crystal & space group & method & result \\
\hline
CaMg$_{4}$Zn$_{2}$ & R$\bar{3}$m & r2SCAN & imaginary part of the interband dielectric function at 0.5 eV 77; imaginary part of the interband dielectric function at 0.75 eV 49; imaginary part of the interband dielectric function at 1 eV 37; imaginary part of the interband dielectric function at 1.25 eV 25; imaginary part of the interband dielectric function at 1.5 eV 32; imaginary part of the interband dielectric function at 2 eV 15 \\
Sr$_{3}$Rh$_{7}$Zn$_{2}$ & R$\bar{3}$m & r2SCAN & imaginary part of the interband dielectric function at 0.5 eV 72; imaginary part of the interband dielectric function at 0.75 eV 68; imaginary part of the interband dielectric function at 1 eV 54; imaginary part of the interband dielectric function at 1.25 eV 52; imaginary part of the interband dielectric function at 1.5 eV 31; imaginary part of the interband dielectric function at 2 eV 22 \\
LaAg3Ga3 & P21/m & r2SCAN & imaginary part of the interband dielectric function at 0.5 eV 73; imaginary part of the interband dielectric function at 0.75 eV 55; imaginary part of the interband dielectric function at 1 eV 40; imaginary part of the interband dielectric function at 1.25 eV 34; imaginary part of the interband dielectric function at 1.5 eV 25; imaginary part of the interband dielectric function at 2 eV 21 \\
PdCu$_{2}$Ag & Fm$\bar{3}$m & r2SCAN & imaginary part of the interband dielectric function at 0.5 eV 81; imaginary part of the interband dielectric function at 0.75 eV 27; imaginary part of the interband dielectric function at 1 eV 14; imaginary part of the interband dielectric function at 1.25 eV 14; imaginary part of the interband dielectric function at 1.5 eV 13; imaginary part of the interband dielectric function at 2 eV 13 \\
Cu$_{2}$SbTe & P$\bar{6}$m2 & r2SCAN & imaginary part of the interband dielectric function at 0.5 eV 60; imaginary part of the interband dielectric function at 0.75 eV 49; imaginary part of the interband dielectric function at 1 eV 47; imaginary part of the interband dielectric function at 1.25 eV 22; imaginary part of the interband dielectric function at 1.5 eV 17; imaginary part of the interband dielectric function at 2 eV 13 \\
Sc$_{4}$Ru$_{2}$CuAl & R$\bar{3}$m & r2SCAN & imaginary part of the interband dielectric function at 3 eV 12; imaginary part of the interband dielectric function at 5 eV 9.2 \\
Pd5PtAu6 & Immm & r2SCAN & imaginary part of the interband dielectric function at 3 eV 12; imaginary part of the interband dielectric function at 5 eV 5.0 \\
Y2Pt4Al3 & Cmce & r2SCAN & imaginary part of the interband dielectric function at 0.5 eV 62; imaginary part of the interband dielectric function at 0.75 eV 57; imaginary part of the interband dielectric function at 1 eV 38; imaginary part of the interband dielectric function at 1.25 eV 28; imaginary part of the interband dielectric function at 1.5 eV 22; imaginary part of the interband dielectric function at 2 eV 17 \\
Y$_{4}$Ag$_{3}$Au & P4/mmm & r2SCAN & imaginary part of the interband dielectric function at 3 eV 5.4; imaginary part of the interband dielectric function at 5 eV 5.3 \\
Ca$_{4}$YIn$_{5}$ & P4/mmm & r2SCAN & imaginary part of the interband dielectric function at 3 eV 8.7; imaginary part of the interband dielectric function at 5 eV 5.2 \\
Mg$_{5}$In$_{6}$Al & Immm & r2SCAN & imaginary part of the interband dielectric function at 0.5 eV 94; imaginary part of the interband dielectric function at 0.75 eV 41; imaginary part of the interband dielectric function at 1 eV 43; imaginary part of the interband dielectric function at 1.25 eV 41; imaginary part of the interband dielectric function at 1.5 eV 32; imaginary part of the interband dielectric function at 2 eV 23 \\
BaAu$_{2}$Zn$_{3}$ & P6/mmm & r2SCAN & imaginary part of the interband dielectric function at 3 eV 5.3; imaginary part of the interband dielectric function at 5 eV 5.4 \\
Ca$_{5}$In$_{2}$Si$_{2}$ & Cmce & r2SCAN & imaginary part of the interband dielectric function at 0.5 eV 37; imaginary part of the interband dielectric function at 0.75 eV 41; imaginary part of the interband dielectric function at 1 eV 22; imaginary part of the interband dielectric function at 1.25 eV 13; imaginary part of the interband dielectric function at 1.5 eV 13; imaginary part of the interband dielectric function at 2 eV 12 \\
Sr2Ni4BiSb3 & P-4m2 & r2SCAN & imaginary part of the interband dielectric function at 0.5 eV 73; imaginary part of the interband dielectric function at 0.75 eV 37; imaginary part of the interband dielectric function at 1 eV 29; imaginary part of the interband dielectric function at 1.25 eV 14; imaginary part of the interband dielectric function at 1.5 eV 12; imaginary part of the interband dielectric function at 2 eV 8.0 \\
Sr2Pt3AlGe4 & P-4m2 & r2SCAN & imaginary part of the interband dielectric function at 3 eV 9.2; imaginary part of the interband dielectric function at 5 eV 6.8 \\
Sc$_{3}$PuS$_{4}$ & R$\bar{3}$m & r2SCAN & imaginary part of the interband dielectric function at 3 eV 1.9; imaginary part of the interband dielectric function at 5 eV 5.2 \\